## FeCo5Ge2 (space group P4/mmm, #123)
r2SCAN results
net magnetic moment: 1.26 μB per atom

## LiMgCuAl (space group F-43m, #216)
PBEsol results
net magnetic moment: 0.00 μB per atom

## Ti4Ge7TcF32 (space group P1, #1)
r2SCAN+U+rVV10 results
remark: the magnetic order is undecided
net magnetic moment: 0.11 μB per atom

## AuGaS2 (space group Ibam, #72)
HSE06+D3 results
net magnetic moment: 0.00 μB per atom

## Ti2Fe4GeSi (space group P4/mmm, #123)
r2SCAN results
net magnetic moment: 0.00 μB per atom

## AgVOF4 (space group P21/c, #14)
r2SCAN results
net magnetic moment: 0.00 μB per atom

## HfTa2B2C2 (space group R-3m)
r2SCAN results
net magnetic moment: 0.00 μB per atom

## HgBe7Te8 (space group R3m, #160)
r2SCAN+rVV10 results
net magnetic moment: 0.00 μB per atom

## AcAgO2 (space group R-3m, #166)
r2SCAN results
net magnetic moment: 0.00 μB per atom

## Bi3SbTe6 (space group R-3m)
r2SCAN+D4 results
net magnetic moment: 0.00 μB per atom

## NiPt6Zn2 (space group C2/m, #12)
r2SCAN results
net magnetic moment: 0.00 μB per atom

## Ca4MgIr2ICl (space group I4/mcm, #140)
PBEsol results
net magnetic moment: 0.00 μB per atom

## germanium oxide (space group C2/c, #15)
HSE06 results
net magnetic moment: 0.00 μB per atom

## IrZn (space group P-6m2, #187)
r2SCAN results
net magnetic moment: 0.00 μB per atom

## ordered TiGa0.5Al0.5 (space group Fm-3m, #225)
r2SCAN results
net magnetic moment: 0.00 μB per atom

## Ra2Ba2CuAsS3 (space group P63/mmc, #194)
r2SCAN results
net magnetic moment: 0.00 μB per atom

## B2O3 (space group C2/c)
r2SCAN results
net magnetic moment: 0.00 μB per atom

## Sc6RuSb2 (space group P-62m, #189)
r2SCAN results
remark: the magnetic order is undecided
net magnetic moment: 0.07 μB per atom

## LiCa7Mg16F48 (space group P1, #1)
r2SCAN results
remark: the magnetic order is undecided
net magnetic moment: 0.01 μB per atom

## TmAl2Ge2 (space group P-3m1, #164)
r2SCAN results
remark: 4f moments left out
net magnetic moment: 0.00 μB per atom

## SrPbTe2 (space group R-3m, #166)
r2SCAN+rVV10 results
net magnetic moment: 0.00 μB per atom

## CoNiBeGe (space group F-43m)
r2SCAN results
net magnetic moment: 0.33 μB per atom

## hexagonal cobalt monoxide
r2SCAN+U results
net magnetic moment: 0.00 μB per atom

## FrPaO3 (space group Pm-3m, #221)
r2SCAN results
net magnetic moment: 0.00 μB per atom